Computed values

monoclinic HfO2, titanium dopant on a hafnium site paired with a lutetium dopant on a hafnium site, charge +2, spin 3/2, about C1 symmetry, nucleus: O with 1 Ti at 2.12 Å and 2 Hf at 2.24 to 2.29 Å, with the most spin; HSE; principal ¹⁷O hyperfine value (smallest in size): 25.1 MHz; principal ¹⁷O hyperfine value (middle in size): 25.6 MHz; principal ¹⁷O hyperfine value (largest in size): -99.1 MHz; core-polarization part of the isotropic ¹⁷O hyperfine coupling: 35.7 MHz